First-principles data

WC predicts that Au3Ag in P-6m2 has a D(E) averaged from about 0.2 eV below to about 0.2 eV above E_F of 0.293 states/eV per atom and a mean Fermi speed of 12.46 10⁵ m/s.